{"compound": "ordered ZrS1.75Se0.25", "system": "2D form", "method": "HLE17", "ionisation energy [eV]": 8.01}
{"compound": "NbAsO5", "space_group": "P4/n", "system": "(100) facet, 16.5 Å thin film", "method": "HSE12+SOC", "ionisation energy [eV]": 9.26}
{"compound": "CaLa2ZrO6", "space_group": "R-3", "system": "(10-10) facet, 3.4 Å thin film", "method": "hybrid DFT (HSE06)", "ionisation energy [eV]": 5.37}
{"compound": "ordered In0.6Al0.4As0.2Sb0.8", "space_group": "I-4m2", "system": "(100) facet, 8.9 Å thin film", "method": "DFT (PBEsol)", "ionisation energy [eV]": 4.61}